h-BN [P63/mmc], C on B's site next to C on B's site, at the measured lattice, charge +1, spin 1/2, about C2v symmetry, nucleus: B with 3 N at 1.43 to 1.46 Å, 2.46 Å from the atom with the most spin by PBEsol on HSE06 geometries => ¹¹B isotropic HFCC -3.12 MHz, dipolar hyperfine coupling T of ¹¹B (A∥ = a_iso + 2T) -0.65 MHz, nuclear quadrupole coupling constant of ¹¹B 3.30 MHz, ∫(ρ↑ − ρ↓) dV over the atom's Voronoi cell 0.004 electrons